We ran r2SCAN on siderite (FeCO3) (space group R-3c) (+1.5% uniaxial strain along [1-100]) and found that its N(E) within ~0.2 eV of E<sub>F</sub> is 0.811 states/eV per atom, its electron spin polarization in an energy window around E<sub>F</sub> is -100 %, its maximum atom-resolved spin moment is 3.679 μB, its energy difference ΔE with respect to the unstrained lattice is 0.902 meV per atom and its uniaxial tensile stress (negative in compression) is 2.337 GPa. In the lab, unstrained FeCO3 (calcite type, R-3c) shows an ordered moment of 5 μB (for Fe, neutron diffraction).

We ran r2SCAN+rVV10 on Nb1 S4 W1 (space group Cm) (-1.2% biaxial strain in the (100) plane) and found that its N(E) within ~0.2 eV of E<sub>F</sub> is 0.428 states/eV per atom.

We ran PBE on In1 S3 Zr2 (space group P-3m1) (at 1.5 GPa) and found that its N(E) within ~0.2 eV of E<sub>F</sub> is 0.465 states/eV per atom.

When WC-type niobium nitride is calculated with LDA+SOC, the N(E) within ~0.2 eV of E<sub>F</sub> is 0.123 states/eV per atom.

When C2 Hf1 Ti1 (space group P4/mmm) is calculated with LDA, the N(E) within ~0.2 eV of E<sub>F</sub> is 0.154 states/eV per atom and the average Fermi velocity is 5.205 10⁵ m/s.

We ran r2SCAN on hcp iron (space group P6<sub>3</sub>/mmc) (+2.25% biaxial strain in the (10-10) plane) (remark: doubtful) and found that its N(E) within ~0.2 eV of E<sub>F</sub> is 1.255 states/eV per atom, its average Fermi velocity is 3.633 10⁵ m/s, its energy difference ΔE with respect to the unstrained lattice is 19.42 meV per atom and its mean in-plane normal stress in the tension-positive convention is 13.63 GPa.

We ran PBE on Cu5 Ge2 (space group R-3m) (-1.2% biaxial strain in the (0001) plane) and found that its N(E) within ~0.2 eV of E<sub>F</sub> is 0.320 states/eV per atom, its energy difference ΔE with respect to the unstrained lattice is 3.117 meV per atom and its mean in-plane normal stress in the tension-positive convention is -2.722 GPa.

When selenium (Se) (space group C2/m) is calculated with LDA+SOC (remark: doubtful), the N(E) within ~0.2 eV of E<sub>F</sub> is 0.192 states/eV per atom.

When NiO (space group Fm-3m) (-2% biaxial strain in the (110) plane) is calculated with PBE, the N(E) within ~0.2 eV of E<sub>F</sub> is 0.586 states/eV per atom, the average Fermi velocity is 3.029 10⁵ m/s, the electron spin polarization in an energy window around E<sub>F</sub> is 4.38 %, the maximum atom-resolved spin moment is 1.416 μB, the energy difference ΔE with respect to the unstrained lattice is 5.257 meV per atom and the mean in-plane normal stress in the tension-positive convention is -4.595 GPa. Measurements on unstrained NiO (Fm-3m) find an ordered moment of 2 μB (for Ni, bulk).

We ran PBEsol on D019 Fe<sub>3</sub>Sn (space group P6<sub>3</sub>/mmc) and found that its N(E) within ~0.2 eV of E<sub>F</sub> is 0.659 states/eV per atom, its electron spin polarization in an energy window around E<sub>F</sub> is -1.16 % and its maximum atom-resolved spin moment is 2.287 μB. When it is measured, the ordered moment is 2.27 μB (D0_19, for Fe, 77 K).

When Ni1 Pd1 Si2 (space group P2<sub>1</sub>/m) is calculated with r2SCAN, the N(E) within ~0.2 eV of E<sub>F</sub> is 0.306 states/eV per atom.

When Al2 Au3 Ni3 (space group R3m) (at 20 GPa) is calculated with r2SCAN, the N(E) within ~0.2 eV of E<sub>F</sub> is 0.471 states/eV per atom.

We ran LDA on C2 Hf1 Zr1 (space group R-3m) and found that its N(E) within ~0.2 eV of E<sub>F</sub> is 0.149 states/eV per atom.

We ran r2SCAN+D3(BJ) on LiCuH2 (space group P4/mmm) and found that its N(E) within ~0.2 eV of E<sub>F</sub> is 0.050 states/eV per atom.

We ran LDA on copper(I) sulfide (Cu<sub>2</sub>S) (space group I4<sub>1</sub>/amd) and found that its N(E) within ~0.2 eV of E<sub>F</sub> is 0.047 states/eV per atom.

When B4 Mo1 V1 (space group Pmmm) (on the lattice of NbMoB4) is calculated with PBEsol, the N(E) within ~0.2 eV of E<sub>F</sub> is 0.540 states/eV per atom.